Simulation summary

1. Cs<sub>2</sub>RuBr<sub>2</sub>F<sub>4</sub> (space group Fmmm): r2SCAN+rVV10 distance to the next valence band of its spin 0.59 eV